Calculated properties

Within SCAN, ordered GaSb0.25As0.75 (P6_3mc) (remark: doubtful: it includes the strain energy of another functional's geometry) is found to have a formation energy of -0.3 eV/atom.

NbMoW2Ru4Co8 (I4mm) was studied in DFT (PBEsol), where its density of states within about 0.4 eV of the Fermi level equals 0.896 states/eV per atom.